Computed values

formula; case; functional; remark; result
In-Ga-O in the amorphous phase (In:Ga at. ratio 1:1); "O atom (bonded to 2 In and 1 Ga; 3.79 Å from the defect) at an O vacancy with one H 2.1 Å away (charge -1; as H on metal; the missing O was bonded to 1 In and 2 Ga; the metals nearest to the vacant site are Ga at 1.4 Å, In at 1.7 Å, Ga at 2.5 Å, Ga at 3.4 Å and Ga at 3.4 Å)"; HSE06 on r²SCAN geometries; "such values missed their lab check; a learned potential made the glass; the structure isn't a minimum in HSE06; metals trap two of the electrons, and in HSE06 such forms are almost never as stable as charge +1"; electric quadrupole coupling constant C_Q of the O-17 nucleus 5.13 MHz
amorphous In2O3 (a-In2O3); "O atom (bonded to 4 In; 2.51 Å from the defect) at interstitial H (charge -1; as H on metal; nearest metals In at 1.9 Å, In at 2.0 Å, In at 2.8 Å, In at 3.3 Å and In at 3.6 Å)"; r²SCAN; "such values missed their lab check; a learned potential made the glass; usually not the lowest form at this charge"; "electric quadrupole coupling constant C_Q of the O-17 nucleus 2.86 MHz; EFG asymmetry parameter η 0.37"
Ga-Zn-O in the amorphous phase (Ga:Zn at. ratio 1:1); "O atom (bonded to 1 Ga and 2 Zn; 2.93 Å from the defect) at an O vacancy holding two H (charge +2; as one H on metal and a hydroxyl; the missing O was bonded to 1 Ga and 2 Zn; nearest metals Ga at 1.7 Å, Zn at 2.1 Å, Zn at 2.1 Å, Zn at 2.9 Å and Zn at 3.8 Å)"; HSE06 on r²SCAN geometries; "such values missed their lab check; a learned potential made the glass"; electric quadrupole coupling constant C_Q of the O-17 nucleus 5.01 MHz
In-Zn-O in the amorphous phase (In:Zn at. ratio 2:1); "O atom (bonded to 4 In; 3.34 Å from the defect) at an O vacancy holding one H (charge -1; as H on metal; the missing O was bonded to 3 In; nearest metals In at 1.7 Å, In at 1.9 Å, In at 2.2 Å, In at 3.3 Å and In at 3.7 Å)"; r²SCAN; "such values missed their lab check; a learned potential made the glass; it may ionize in a larger cell; metals trap two of the electrons, and in HSE06 such forms are almost never as stable as charge +1; the sign means little, as η is near 1"; "electric quadrupole coupling constant C_Q of the O-17 nucleus -2.04 MHz; EFG asymmetry parameter η 1"